Simulation summary

TiCu (P4/nmm), under -1.5% of biaxial strain in the (001) plane; DFT-LDA; DOS near E_F (about ±0.4 eV) 0.573 states/eV per atom